Ba₂SrAu₃Zn₆Ga₃ in Fmm2, No. 42 by r2SCAN+D4 → heat of formation -0.45 eV per atom
YZrGe in I4/mmm by vdW-DF3-opt1 (remark: doubtful: it includes the strain energy of another functional's geometry) → heat of formation -0.77 eV per atom